r2SCAN run on a-Sn-Zn-O (Sn:Zn = 1:2) containing an H_i defect, average over sites (remark: a learned potential made the glass; not checked against measurements; some of its traps are shallow in r2SCAN, and may ionise in a larger cell) finished: relative energy of OH beside two trapped electrons with respect to the hydride (q = -1) = -0.60 eV